compound, system, theory, remark, result
Cu(111) (clean surface), "B atom (in B2H5; bonded to 3 H and B, and to 3 Cu of the surface) of the adsorbed product of the step B2H6 → H* + B2H5* (B2H6 dissociates at its B-H bond), adsorbate coverage of 1.14 per nm²", r²SCAN ΔSCF on r²SCAN+rVV10 geometries, not checked against measurements; the product may have lower forms, B 1s binding energy shift with respect to B bound to 4 H and another B in gaseous B2H6 (adsorbate-free surface's work function added) -2.39 eV; initial-state contribution to the B 1s core-level shift relative to B bonded to 4 H and B in gas-phase B2H6 (work function of the adsorbate-free surface added) 1.46 eV; core-hole relaxation part of the work-function-corrected ΔEB(B 1s) w.r.t. B attached to 4 H and B in gas-phase B2H6 (adsorbate-free surface's φ added) -3.85 eV
pseudomorphic Si0.5Ge0.5 on Si(001), Si atom (bonded to 3 Si at 2.35 to 2.42 Å; 3.5 Å from the defect's centre; 3.4 Å into the Si from the interface) at a Si vacancy (charge -2; 3.4 Å into the Si from the interface) in a stack, HSE06 ΔSCF, atoms' shifts narrowly missed their lab check; one small model of the interface; the frozen core made Si's shifts 12% too large in test molecules; includes this model's interface dipole, ΔBE(Si 2p) vs. the interior average of defect-free Si0.5Ge0.5 -0.91 eV
HfH(NH2)CpCl adsorbed on Hf/N-terminated HfN(100), -, rev-vdW-DF2, -, max. C-C bond length (adsorbate) 1.43 Å; d(Hf–Cl) in the adsorbate 2.60 Å; d(Hf–H) in the adsorbate 1.99 Å; d(Hf–N) in the adsorbate 2.25 Å
zircon-type HfSiO4, "Fe at the Hf position (Fe_Hf), lowest-energy configuration for each charge state", DFT-HSE06, the supercell may bias an open shell's anisotropy; not checked against measurements, "algebraically smallest eigenvalue of Pij, the elastic dipole tensor, in the -1 charge state with EF at the valence-band edge (positive if the crystal expands) -4.7 eV; second-largest principal value of the elastic dipole tensor Pij at q = -1 with the Fermi level at the valence band edge (positive sign for expansion) -4.7 eV; largest elastic dipole eigenvalue at charge -1, Fermi energy at the valence-band maximum (positive if the lattice expands) -0.4 eV"